crystal, system, method, result
"Pca21-phase ZrO2 with scandium on 6.25% of its cation sites, 1.56% of its O sites vacant to compensate and a further 3.12% vacant without compensation", "fully relaxed, one Zr30Sc2O61 SQS, uniform switching through the tetragonal P4_2/nmc structure", r²SCAN+rVV10, V‡ per cation site 33.76 Å^3; calculated band gap (at the transition state) 1.4 eV
antipolar orthorhombic (Pbca) Hf0.5Zr0.5O2 with Lu on 6.25% of the cation sites and compensating vacancies on 1.56% of the O sites, "clamped to the polar phase's (001) plane at +2% biaxial strain, in its own lowest orientation, one quasi-random Hf15Zr15Lu2O63 cell", r²SCAN+rVV10, volume per cation site 34.16 Å^3; mean of the two in-plane normal stresses (positive in tension) 6.8 GPa
"layered hexagonal (held flat) AlN with Mg on 25% of the cation sites and Zr on 25% of the cation sites, with the dopants filling adjacent basal planes in turn", "Al24Mg12Zr12N48 supercell, zero stress", r²SCAN+rVV10, volume per cation site 23.25 Å^3; axial ratio 1.203
wurtzite ZnO alloyed with Ca at 8.33% of the cation sites, "(0001) film, biaxial strain ε = +3%, one Zn44Ca4O48 quasirandom cell, lowest-lying unconstrained +P to −P path found, 48 f.u.", r²SCAN+rVV10, V‡ per cation site 24.59 Å^3; lattice parameter ratio c/a of the transition-state structure 1.485; calculated band gap (at the transition state) 1.5 eV